First-principles data

Compound; Space group; Case; Theory; Remark; Result
(110) tetragonal Co2PtNi2 surface; I4/mmm; 3.6 Å slab; PBEsol; doubtful; density of states within about 0.2 eV of the Fermi level 1.457 states/eV per atom
Nb6Mo5Mn; Immm; (001) surface, 20.2 Å film; r2SCAN; -; density of states within about 0.2 eV of the Fermi level 0.707 states/eV per atom
(11-20) rhombohedral LaPdCuGa surface; R3m; 6.5 Å slab; AM05; -; density of states within about 0.2 eV of the Fermi level 0.733 states/eV per atom
(010) orthorhombic Ba2IrO3 surface; Immm; 6.0 Å slab; r2SCAN; -; density of states within about 0.2 eV of the Fermi level 0.535 states/eV per atom
(10-10) hexagonal Ti6BP2 surface; P-62m; 22.6 Å slab; HSE06; -; density of states within about 0.2 eV of the Fermi level 0.399 states/eV per atom
(110) monoclinic V3Rh7 surface; C2/m; 14.5 Å slab; vdW-DF3-opt2; -; density of states within about 0.2 eV of the Fermi level 0.978 states/eV per atom
hexagonal TiPtGa; P63/mmc; -; TM; -; density of states within about 0.2 eV of the Fermi level 0.608 states/eV per atom
tetragonal Cr2Rh3; I4/mmm; -; r2SCAN; -; density of states within about 0.2 eV of the Fermi level 0.905 states/eV per atom
(100) tetragonal Sc3SnO surface; P4/mbm; 6.2 Å slab; PBEsol; doubtful: this method may have relaxed the cell to another structure than the given one; density of states within about 0.2 eV of the Fermi level 1.325 states/eV per atom
BaNi2Ge; R-3m; (11-20) surface, 8.2 Å film; r²SCAN+rVV10; doubtful; density of states within about 0.2 eV of the Fermi level 0.775 states/eV per atom
(110) tetragonal CaZrIr2 surface; P4/mmm; 6.8 Å slab; LDA; -; density of states within about 0.2 eV of the Fermi level 0.676 states/eV per atom
(110) monoclinic Mg8In3 surface; C2/m; 8.1 Å slab; HSE06; -; density of states within about 0.2 eV of the Fermi level 0.382 states/eV per atom
(101) tetragonal WSi surface; P4/nmm; 11.0 Å slab; mBEEF; -; density of states within about 0.2 eV of the Fermi level 0.339 states/eV per atom
(110) cubic HfCoNiGa surface; F-43m; 6.3 Å slab; PBEsol; -; "density of states within about 0.2 eV of the Fermi level 0.734 states/eV per atom; largest spin moment on one atom 0.000 μB"
Mg3HfPd4; P4/mmm; (110) surface, 4.6 Å film; r2SCAN; -; density of states within about 0.2 eV of the Fermi level 0.499 states/eV per atom
(10-10) hexagonal CrRh2 surface; P63/mmc; 4.6 Å slab; r2SCAN; doubtful; "density of states within about 0.2 eV of the Fermi level 1.188 states/eV per atom; spin polarisation near the Fermi level 6.27 %; largest spin moment on one atom 3.208 μB"